First-principles data

| Compound | Space group | Theory | High-frequency dielectric constant ε∞ in the independent-particle approximation | abs. coeff. (589 nm) [per μm] | Theoretical maximum solar cell efficiency for a film 30 nm thick [%] |
|---|---|---|---|---|---|
| monoclinic HfVO4 | P2/c | r²SCAN+U with independent particles and r²SCAN+U's gap | 6.02 | 0.55 | 1.78 |